Relaxed structures from a DFT study of interstitial B at the (011) twin boundary in C54 TiSi2

They can include metastable forms and reference structures, such as a clean host or a free molecule. Learned potentials proposed many of the starting structures, and made any amorphous part.

A slab (128 Si and 64 Ti atoms), relaxed in r2SCAN with the first 40 atoms held:
192
Lattice="9.5577 5.9227 0 -9.5577 5.9227 0 0 0 36.36" pbc="T T F"
Si 0.636 0.672 14.702
Si -5.349 3.63 14.705
Si -0.57 3.63 14.705
Si 4.209 3.63 14.705
Si -4.143 6.595 14.702
Si 0.636 6.595 14.702
Si 5.415 6.595 14.702
Si -0.57 9.553 14.705
Si -2.964 2.669 15.547
Si 1.815 2.669 15.547
Si -6.527 5.633 15.548
Si -1.748 5.633 15.548
Si 3.031 5.633 15.548
Si 7.81 5.633 15.548
Si -2.964 8.592 15.547
Si 1.815 8.592 15.547
Ti -0.604 1.732 16.701
Ti -4.108 4.691 16.7
Ti 0.671 4.692 16.7
Ti 5.45 4.691 16.7
Ti -5.383 7.656 16.701
Ti -0.604 7.655 16.701
Ti 4.175 7.655 16.701
Ti 0.671 10.614 16.7
Si -2.963 2.673 17.856
Si 1.816 2.673 17.856
Si -6.526 5.635 17.856
Si -1.747 5.635 17.856
Si 3.032 5.635 17.856
Si 7.811 5.635 17.856
Si -2.963 8.596 17.856
Si 1.816 8.596 17.856
Si 0.637 0.671 18.694
Si -5.348 3.632 18.695
Si -0.569 3.632 18.695
Si 4.21 3.632 18.695
Si -4.142 6.594 18.694
Si 0.637 6.594 18.694
Si 5.416 6.594 18.694
Si -0.569 9.555 18.695
Si -0.214 3.078 6.498
Si 4.567 3.077 6.498
Si -0.215 9.002 6.498
Si 4.566 9.001 6.498
Si -5.431 5.34 6.906
Si -0.652 5.34 6.906
Si 4.128 5.34 6.906
Si -0.652 11.264 6.906
Ti -2.951 4.285 7.747
Ti 1.828 4.286 7.746
Ti 6.607 4.285 7.747
Ti 1.828 10.209 7.746
Ti -1.769 1.414 7.8
Ti -6.547 7.336 7.801
Ti -1.769 7.336 7.801
Ti 3.012 7.336 7.801
Si -8.89 6.335 8.734
Si -4.111 6.335 8.734
Si 0.668 6.335 8.734
Si 5.447 6.335 8.734
Si -5.333 3.397 8.818
Si -0.554 3.396 8.818
Si 4.225 3.397 8.818
Si -0.554 9.319 8.818
Si -2.967 2.44 9.727
Si 1.812 2.441 9.727
Si -6.502 5.354 9.725
Si -1.723 5.354 9.725
Si 3.056 5.354 9.725
Si 7.834 5.354 9.725
Si -2.967 8.363 9.727
Si 1.812 8.364 9.727
Ti -0.564 1.477 10.703
Ti -4.132 4.471 10.728
Ti 0.647 4.471 10.728
Ti 5.426 4.471 10.728
Ti -5.343 7.4 10.704
Ti -0.564 7.4 10.703
Ti 4.215 7.4 10.703
Ti 0.647 10.394 10.728
Si -1.753 3.527 11.686
Si 3.026 3.527 11.686
Si -7.727 6.507 11.668
Si -2.947 6.507 11.668
Si 1.831 6.507 11.668
Si 6.61 6.507 11.668
Si -1.753 9.45 11.686
Si 3.026 9.45 11.686
Si 0.621 2.518 12.718
Si -5.333 5.481 12.723
Si -0.555 5.48 12.723
Si 4.224 5.481 12.723
Si -4.157 8.44 12.719
Si 0.621 8.44 12.719
Si 5.4 8.44 12.718
Si -0.554 11.403 12.723
Ti -1.749 1.593 13.671
Ti -2.965 4.553 13.672
Ti 1.814 4.554 13.672
Ti 6.593 4.553 13.672
Ti -6.528 7.516 13.67
Ti -1.749 7.516 13.671
Ti 3.03 7.516 13.671
Ti 1.814 10.477 13.672
Ti -1.745 1.595 19.727
Ti -2.967 4.554 19.726
Ti 1.813 4.556 19.73
Ti 6.592 4.557 19.727
Ti -6.525 7.52 19.731
Ti -1.745 7.517 19.729
Ti 3.035 7.517 19.729
Ti 1.814 10.478 19.728
Si 0.62 2.527 20.681
Si -5.335 5.488 20.682
Si -0.557 5.486 20.679
Si 4.226 5.488 20.682
Si 0.625 8.449 20.682
Si 5.402 8.446 20.682
Si -4.154 8.455 20.683
Si -0.555 11.414 20.682
Si -1.758 3.537 21.725
Si 3.021 3.547 21.729
Si -7.735 6.507 21.726
Si -2.963 6.495 21.72
Si 1.823 6.494 21.721
Si 6.605 6.504 21.727
Si -1.755 9.464 21.72
Si 3.026 9.459 21.725
Ti -0.56 1.497 22.686
Ti -4.149 4.448 22.678
Ti 0.625 4.457 22.676
Ti 5.403 4.473 22.694
Ti -5.348 7.421 22.67
Ti -0.566 7.415 22.672
Ti 4.218 7.417 22.685
Ti 0.634 10.386 22.676
Si -2.95 2.411 23.646
Si 1.82 2.424 23.642
Si -6.533 5.377 23.63
Si -1.754 5.368 23.627
Si 7.81 5.384 23.637
Si -2.968 8.348 23.621
Si 1.826 8.339 23.638
Si 3.006 5.389 23.655
Si -4.158 6.368 24.647
Si 0.642 0.459 24.671
Si -5.333 3.426 24.686
Si -0.555 3.425 24.688
Si 4.197 3.431 24.663
Si 0.639 6.377 24.656
Si 5.392 6.395 24.702
Si -0.541 9.336 24.656
Ti -2.952 4.365 25.648
Ti 6.596 4.366 25.631
Ti -6.543 7.343 25.644
Ti -1.744 7.326 25.583
Ti 3.032 7.315 25.648
Ti 1.839 10.254 25.639
Ti -1.737 1.392 25.651
Ti 1.824 4.367 25.709
Si -4.164 8.23 26.546
Si -5.37 5.294 26.605
Si -0.565 5.328 26.62
Si 0.67 8.202 26.589
Si 5.421 8.27 26.648
Si -0.538 11.205 26.613
Si 0.636 2.328 26.71
Si 4.176 5.309 26.753
Si -7.77 6.247 27.543
Si -2.956 6.317 27.477
Si 6.562 6.254 27.514
Si -1.689 9.238 27.493
Si -1.709 3.319 27.63
Si 3.077 9.21 27.636
Si 3.045 3.329 27.698
Si 1.818 6.332 27.687
Ti 5.57 4.084 28.525
Ti -5.418 7.175 28.52
Ti 0.706 10.064 28.547
Ti 0.568 4.33 28.617
Ti -4.115 4.373 28.588
Ti -0.595 7.295 28.621
Ti -0.648 1.172 28.692
Ti 4.315 7.209 28.692
Si 1.674 2.238 29.465
Si 2.025 7.994 29.516
Si -1.748 4.98 29.593
Si -1.529 10.434 29.601
Si -2.743 2.572 29.658
Si -7.333 5.901 29.826
Si -3.158 6.84 29.757
Si 6.455 6.169 29.906
